[DFT-r2SCAN] ordered Mg₀.₂₅Zn₀.₇₅Se₀.₁₂₅S₀.₃₇₅Te₀.₅ (Fmm2): MgZn₃Se₂Te₂–MgZn₃S₂Te₂ mixing energy (Pmm2 endmembers as reference) = 4.855 meV/atom